Simulation summary

r²SCAN predicts that the (110) surface of Fe5CoNi4 (P4/mmm) (5.2 Å film) (remark: doubtful) has a spin polarisation near the Fermi level of -60.10 %. r²SCAN predicts that an arsenic-for-sulfur substitution (site 1 of 2) in CdS (cadmium monosulfide) (#59) (1 out of 12) (remark: doubtful: the moment doesn't fit the electron count, so bands are partly filled on this k-mesh) has a net spin moment of the cell of 0.778 μB and a largest spin moment on one atom of 0.242 μB.